DFT results

BaMgZn2Si2 (P-3m1) was studied in DFT-r2SCAN, where its interband part of Im ε(ω) at a photon energy of 3 eV equals 27 and its interband part of Im ε(ω) at a photon energy of 5 eV equals 5.8. Within r2SCAN+rVV10, C18H10ClN3O3 (P-1) is found to have a 2p orbital population per N atom (occupied states) of 3.5, a N 2p-band center vs. VBM (occupied states) of -4.60 eV, a 3p orbital population per Cl atom (occupied states) of 5.1 and a Cl 3p-band center vs. VBM (occupied states) of -3.44 eV. LaCrIrO6 (P-31c) was studied in r2SCAN+U, where its maximum local spin magnetic moment μ_spin within a sphere equals 2.22 Bohr magnetons. Within DFT-r2SCAN, Na3ScSb2S6 (C2/m) is found to have a distance to the convex hull of 41 meV/atom, a cohesive energy of the solid of 3.68 eV atom⁻¹, a density ρ of 3.47 g/cm3 and a spin-orbit-corrected formation energy per atom of -1.165 eV atom⁻¹. Within DFT-r2SCAN, Mg2Ni3P (R-3m) is found to have an elastic shear modulus of 79.4 GPa, a modulus of elasticity of 201 GPa, a Poisson's ratio ν of 0.27, a density ρ of 5.61 g/cm3, a bulk modulus (K) of 143 GPa and an elastic anisotropy index Aᵁ of 0.15. CaMgAl3 (I-4m2) was studied in DFT-r2SCAN, where its mean Ca Bader volume equals 15.6 Å^3, its mean Mg Bader volume equals 7.3 Å^3 and its mean Al Bader volume equals 29.5 Å^3. Within DFT-r2SCAN, WZn7 (Fm-3m) is found to have an elastic shear modulus of 57.2 GPa, a modulus of elasticity of 149 GPa, a Poisson's ratio ν of 0.30, a density ρ of 9.34 g/cm3, a bulk modulus (K) of 124 GPa and an elastic anisotropy index Aᵁ of 0.84. Na3B7O12 (P-1) was studied in DFT-r2SCAN, where its distance to the convex hull equals 0.0 meV/atom, its cohesive energy of the solid equals 6.21 eV atom⁻¹ and its density ρ equals 2.40 g/cm3. When (Na2O)0.30(B2O3)0.70 (alloy, amorphous) is measured, the density is 2.34 g/cm³ (annealed glass, batch composition, Archimedes in kerosene). orthorhombic silver thiocyanate was studied in DFT-r2SCAN, where its VB1–VB2 splitting equals 0.00 eV. CsInF4·2H2O (C2/c) was studied in DFT-HSE06, where its calculated electronic band gap equals 7.22 eV. Within DFT-r2SCAN, AgRuF7 (P2_1/c) is found to have a 4d orbital population per Ag atom (occupied states) of 9.3, an Ag 4d-band center vs. VBM (occupied states) of -2.17 eV, a 4d orbital population per Ru atom (occupied states) of 5.2, a Ru 4d-band center vs. VBM (occupied states) of -4.51 eV, a 2p orbital population per F atom (occupied states) of 5.5 and a F 2p-band center vs. VBM (occupied states) of -3.36 eV. Within r2SCAN+rVV10, BaAgAs2 (Cmcm) is found to have an interband part of Im ε(ω) at a photon energy of 3 eV of 8.0 and an interband part of Im ε(ω) at a photon energy of 5 eV of 7.5. CsKGeSe2S (C2/m) was studied in r2SCAN+rVV10, where its m*_DOS (electrons) equals 1.0 mₑ, its conduction-band effective DOS at 300 K equals 2.7e+19 cm^-3, its energy separation between the two lowest conduction bands equals 0.79 eV, its hole effective mass equals 2.1 mₑ, its mdh* equals 2.7 mₑ and its NV (300 K) equals 1.1e+20 cm^-3. Within r2SCAN+rVV10, RbTlAgCl6 (C2) is found to have an Ag-site Vzz of -8.56 ×10²¹ V/m² and a η of the EFG at Ag of 0.05. Within r2SCAN+rVV10, cubic cesium germanium bromide (Pm-3m) is found to have an average Cs Bader charge of 0.86 e, an average Ge Bader charge of 0.99 e and an average Br Bader charge of -0.62 e. Within DFT-r2SCAN, Ti6Ge2Sb (P-62m) is found to have a calculated Eg^SOC of 0.00 eV. Ca5Al2Bi6 (Pbam) was studied in r2SCAN+rVV10, where its ΔHf equals -0.76 eV atom⁻¹. Na2Mn2VTe6 (C2/m) was studied in r2SCAN+rVV10, where its Na-site Vzz equals -0.26 ×10²¹ V/m², its η of the EFG at Na equals 0.70, its unsigned quadrupole coupling constant (QCC) of Na equals 0.651 MHz, its frequency of the uppermost Na NQR line equals 0.351 MHz, its Mn-site Vzz equals -0.19 ×10²¹ V/m² and its η of the EFG at Mn equals 0.19. Within DFT-r2SCAN, La3ONSe2 (C2/m) is found to have a 2p orbital population per N atom (occupied states) of 3.9, a N 2p-band center vs. VBM (occupied states) of -0.82 eV, a 4p orbital population per Se atom (occupied states) of 4.7 and a Se 4p-band center vs. VBM (occupied states) of -1.51 eV. Y2NiAl6Si4 (R-3m) was studied in DFT-r2SCAN, where its 4d orbital population per Y atom (occupied states) equals 2.1, its occupied Y 4d band centre relative to EF equals -2.96 eV, its 3d orbital population per Ni atom (occupied states) equals 8.9, its occupied Ni 3d band centre relative to EF equals -2.49 eV, its 3p orbital population per Al atom (occupied states) equals 2.0 and its occupied Al 3p band centre relative to EF equals -4.37 eV. LiCaBiCl6 (P-31c) was studied in r2SCAN+rVV10, where its 6s orbital population per Bi atom (occupied states) equals 2.0, its Bi 6s-band center vs. VBM (occupied states) equals -8.63 eV, its 6p orbital population per Bi atom (occupied states) equals 1.8, its 3p orbital population per Cl atom (occupied states) equals 5.6 and its Cl 3p-band center vs. VBM (occupied states) equals -1.51 eV. Within DFT-r2SCAN, Hf2CuSi (P21/m) is found to have an average Hf Bader charge of 1.47 e, an average Cu Bader charge of -1.44 e and an average Si Bader charge of -1.51 e. Within r2SCAN+rVV10, CsCaBi (P4/nmm) is found to have a V/N of 44.4 A^3/atom. Within DFT-r2SCAN, CaNiIn (Pnma) is found to have a CIE 1976 lightness of 77, a CIELAB a* of 1, a CIELAB b* of 3 and a C* (CIELAB color) of 3.